Simulation summary

Compound & Case & Method & Remark & Result \\
\hline
single F-for-O substitution in a low-density model of amorphous InGaZnO$_{4}$ at 5.24 g/cm³ & O position with an original first shell of Ga at 1.82 Å, Zn at 1.90 Å and In at 2.11 Å, E$_{C}$ − E$_{F}$ = 0, w.r.t. ½F$_{2}$ and ½O$_{2}$ & hybrid DFT (HSE06) & a learned potential made the glass; not checked against measurements; one site in one model & formation energy (charge +1) -0.58 eV \\
W(110) (clean surface) & C atom (in C8H13Pt; bonded to 3 H and Pt, and to W of the surface) of reacted Pt(MeCp)Me3 (split into C8H13Pt (on W) and CH3 (on W)), adsorbed at a surface density of 0.88 × 10¹⁴ per cm² & r2SCAN ΔSCF on r2SCAN+rVV10 geometries & its lab check passed, but had no case like this; other products may be lower & core-level C 1s binding energy (from the Fermi level, calibrated to one measured line) 283.87 eV \\